Calculated properties

Q: What does DFT (PBEsol) give for Sc2PAs (space group #123)?
A: The DOS within ~0.4 eV of E_F is 0.146 states/eV per atom.

Q: What does DFT (LDA) give for AgCu2 (space group #227)?
A: The DOS within ~0.4 eV of E_F is 0.312 states/eV per atom.

Task: estimate the r2SCAN+D3(BJ)-ATM result for rock-salt YSe (space group Fm-3m).
Answer: DOS within ~0.4 eV of E_F 0.443 states/eV per atom

Task: estimate the HISS result for Ba3Cu3Si2 (space group #166).
Answer: DOS within ~0.4 eV of E_F 0.343 states/eV per atom

Q: What does HISS give for In_Ge in Co2Ge (space group #129) (substitution level 1/8) (remark: doubtful: the run may have ended in a false, metastable or unconverged electronic or spin state)?
A: The DOS within ~0.4 eV of E_F is 0.206 states/eV per atom, the spin polarization near the Fermi level is 32.91 %, the net spin magnetization integrated over the cell is 30.91 μB and the largest atomic spin magnetic moment is 2.444 μB.

Task: estimate the DFT (LDA) result for Y2Cr2C3 (space group #12).
Answer: DOS within ~0.4 eV of E_F 0.623 states/eV per atom

Q: What does rMS-RPBEl give for Ca_Ir in IrGe4 (space group #152) (substitution level 1/6)?
A: The DOS within ~0.4 eV of E_F is 0.316 states/eV per atom.

Task: estimate the DFT (PBEsol) result for Nb_Zr (13-fold site) in Zr3AgZn2 (space group #123) (substitution level 1/12).
Answer: DOS within ~0.4 eV of E_F 0.898 states/eV per atom

Task: estimate the hybrid DFT (HSE06) result for Zn_Al in IrAl2O6 (space group #136) (substitution level 1/8).
Answer: DOS within ~0.4 eV of E_F 0.213 states/eV per atom

Task: estimate the hybrid DFT (HSE06) result for Pd_Ru in V2Ru (space group #139) (substitution level 1/9).
Answer: DOS within ~0.4 eV of E_F 0.659 states/eV per atom

Q: What does vdW-DF3-opt1 give for P substituting for C (site 2 of 2) in Mo2C (space group P-31m) (1 in 9)?
A: The DOS within ~0.4 eV of E_F is 0.680 states/eV per atom.

Task: estimate the DFT (PBEsol) result for In2AlSb3 (space group #36).
Answer: DOS within ~0.4 eV of E_F 0.350 states/eV per atom

Q: What does DFT (r2SCAN) give for V6GeSb (space group #200)?
A: The DOS within ~0.4 eV of E_F is 1.068 states/eV per atom.

Task: estimate the DFT (PBEsol) result for NiPd5InSn (space group #38).
Answer: DOS within ~0.4 eV of E_F 0.729 states/eV per atom and mixing energy relative to Ni6InSn and Pd6InSn in the P-6m2 structure 21.73 meV atom⁻¹

Q: What does HISS give for Sn_Al (12-fold site) in Ir5Al6 (space group #12) (substitution level 1/18)?
A: The DOS within ~0.4 eV of E_F is 0.190 states/eV per atom.

Q: What does hybrid DFT (HSE06) give for v_Te (q = 0) in BaLaTe2 (space group #194) (32-atom supercell)?
A: The DOS within ~0.4 eV of E_F is 0.440 states/eV per atom.

Q: What does r2SCAN+SOC give for Se_P in Nb5B2P (space group #140) (25% Se-doped)?
A: The DOS within ~0.4 eV of E_F is 0.285 states/eV per atom.

Q: What does r2SCAN+SOC give for Si_Au (q = 0) (next to 3 Au) in Ba2Au3Si (space group #25) (24-atom supercell)?
A: The DOS within ~0.4 eV of E_F is 0.507 states/eV per atom.

Task: estimate the v2-sregTM result for BaCa3Pd (space group #221).
Answer: DOS within ~0.4 eV of E_F 0.905 states/eV per atom

Q: What does DFT (r2SCAN) give for v_Hf (q = 0) (site 1 of 3) in Hf3NbMo2N6 (space group #146) (48-atom supercell)?
A: The DOS within ~0.4 eV of E_F is 0.352 states/eV per atom.

Q: What does rev-vdW-DF2 give for Pd8AuSn2 (space group #71)?
A: The DOS within ~0.4 eV of E_F is 0.478 states/eV per atom.

Q: What does hybrid DFT (HSE06) give for O substituting for N (site 3 of 4) in Hf6ZrN7 (space group C2/m) (1 in 21)?
A: The DOS within ~0.4 eV of E_F is 0.265 states/eV per atom.

Q: What does hybrid DFT (HSE06) give for Mo substituting for Ti (site 3 of 3) in Ti3W3Al2C4 (space group P3m1) (16.7% Mo)?
A: The DOS within ~0.4 eV of E_F is 0.389 states/eV per atom.

Task: estimate the HSE12s result for Be_Pd (next to 2 Pd and 8 Ti) in Ti3Pd5 (space group #123) (20% Be-doped).
Answer: DOS within ~0.4 eV of E_F 0.381 states/eV per atom